We ran rev-vdW-DF2 on Mo(NH2)F4* → Mo(HF)(NH)F3* on the Mo/N-terminated β-Mo2N(001) surface (remark: this method puts whole depositions too far uphill) and found that its surface reaction energy ΔE, each adsorbate in its own cell is 1.09 eV.
When the reaction O-H* + HfI4 → O-HfI3* + HI at a full inhibitor layer of acetic acid (bound by AcOH + OH* → C2H3O2* + H2O; 3.4 per nm²), less one molecule per cell, on a-SiO2 with a surface OH coverage of 4.1 per nm² (1.45 nm² surface unit cell) is calculated with ωB97M-V//r2SCAN+rVV10 (remark: not checked against measurements; an unconfirmed saddle; one patch of a glass that a learned potential made; the slab has a lower form), the ΔE_TS (vs. separated reactants) is -0.83 eV, the activation barrier from the adsorbed state is 0.76 eV and the ΔE‡ shift of the TS level by the inhibitor (inhibited − uninhibited, best site on each) is 0.00 eV.
When a knocked-on germanium atom in SiGe [F-43m, no. 216] (E_recoil = 51.4 eV, single run, T = 0 K, N = 144 atoms, CN = 4 (Si), PKA direction [-0.08 -1 -0.75], 33° off the PKA→Si bond vector, impact parameter b = 0.6 Å to Ge 3.9 Å ahead) is calculated with r2SCAN molecular dynamics (remark: the atoms were still rearranging at a trajectory's end), the number of germanium vacancies remaining is 1, the number of silicon vacancies remaining is 0.00, the total number of atoms left in interstitial, off-lattice or antisite positions is 7, the number of atoms that replaced another atom of the same element is 1 and the final PKA displacement is 0.1 Å.
We ran PBEsol on HSE06 geometries on interstitial H (charge -1; 0.1 Å into the Si from the interface; nearest its centre are H at 0.0 Å, Si at 1.5 Å and O at 2.3 Å) in a stack of Si(110)–SiO2 interface (remark: atoms' shifts narrowly missed their lab check; one small model of the interface) and found that its defect-induced O 1s BE shift in the initial-state approximation (one atom, 3.5 Å from the defect center) is -0.33 eV, its defect-induced Si 2p BE shift in the initial-state approximation (one atom, 3.5 Å from the defect center) is -0.36 eV, its defect-induced Si 2p BE shift in the initial-state approximation (one atom, 3.8 Å from the defect center) is -0.35 eV and its defect-induced Si 2p BE shift in the initial-state approximation (one atom, 3.9 Å from the defect center) is -0.40 eV.
We ran r2SCAN+rVV10 on ZrO2:Ba,Mo (6.25 and 6.25 cat%, respectively) in the monoclinic P21/c phase (fully relaxed Zr28Ba2Mo2O64 supercell, one special quasi-random structure) (remark: not checked against measurements; the monoclinic phase is strongly distorted) and found that its bulk modulus K (VRH) is 158 GPa and its Hill shear modulus, G_H is 63 GPa.
We ran LAK + Boltzmann transport with a constant mean free path on PtCd [P4/mmm, no. 123] (r2SCAN lattice parameters and atomic positions) (remark: the same calculation in r2SCAN missed its lab check; the mean Hall coefficient's sign depends on the scattering that is assumed) and found that its ordinary Hall coefficient R_0 at 295 K in a weak field parallel to a (negative for electron-like carriers) is -0.612 ×10⁻¹⁰ m³/C, its ordinary weak-field Hall coefficient at 295 K with the field along the c axis (negative for electron-like carriers) is 3.93 ×10⁻¹⁰ m³/C and its ordinary R_H at 295 K (low-field limit, directional average, negative if electron-like) is 0.900 ×10⁻¹⁰ m³/C.
We ran r2SCAN+rVV10 on Zn on Sn's site in free-standing monolayer SnSe (puckered) (remark: a lower bound, as the guest's own compounds aren't counted; not checked against measurements) and found that its E_f(q = 0), Sn-rich, μ_Zn = μ(hcp Zn) is -0.14 eV and its E_f(q = 0), Se-rich, μ_Zn = μ(hcp Zn) is -0.79 eV.
When gaseous WFCl4 (name: tetrachlorofluorotungsten) is calculated with binary-encounter-Bethe (BEB) theory on Hartree-Fock orbitals with an ωB97M-V threshold (remark: not checked against measurements; Hartree-Fock's electronic state may differ from DFT's), the total electron-impact ionization cross section at 70 eV is 16.1 Å², the total electron-impact ionization cross section at 100 eV is 15.8 Å², the total electron-impact ionization cross section at 200 eV is 12.7 Å², the total electron-impact ionization cross section at 500 eV is 7.53 Å² and the total electron-impact ionization cross section at 1000 eV is 4.59 Å².